{"compound": "PbHfO3", "space_group": "Amm2, orthorhombic", "method": "MACE-MPA-0+D3(BJ) (machine-learned potential)", "E_f [eV/atom]": -2.8}
{"compound": "ordered Ba0.5Sr0.5Cu3Si", "space_group": "P21/m, monoclinic", "system": "2/2 SL", "method": "r²SCAN", "mean bond length at the Ba site for 16-fold coordination [Å]": 3.344, "mean bond length at the Sr site for 16-fold coordination [Å]": 3.221}